First-principles data

Crystal & Symmetry & System & Method & Result \\
\hline
Ti$_2$NbC$_3$ & P$\bar{3}$m1 & (01$\bar{1}$2) facet & r2SCAN meta-GGA & work function 3.9 eV \\
Sc$_2$MoB$_5$ & Cmcm & (151) facet & r2SCAN meta-GGA & surface energy 2.5 J/m2 \\
Rh3Zn2Si & P-3m1 & - & r2SCAN meta-GGA & formation energy -0.7 eV/atom \\
Ti7N & R-3 & - & r2SCAN meta-GGA & formation energy -0.5 eV/atom \\